Computed values

According to PBEsol, Reuss's bound at 300 K, YbAg2 (space group No. 74) has a Reuss-averaged bulk modulus at 300 K (PBEsol) of 61 GPa.
According to r2SCAN meta-GGA, scheelite-type thallous perrhenate has a volumetric mass density of 6.89 g/cc, an energy relative to the most stable decomposition products of -171 meV/atom and a cohesive energy of 5.16 eV atom⁻¹. As measured, TlReO4 (phase not stated) has a density of 6.89 g/cm³.
According to r2SCAN meta-GGA, SrRh6SiSb3 (space group No. 187) has an average volume per atom of 17.4 Å³/atom.
At the r2SCAN meta-GGA level, TbTaRu2 (space group Fm-3m) shows an average volume per atom of 17.3 Å³/atom.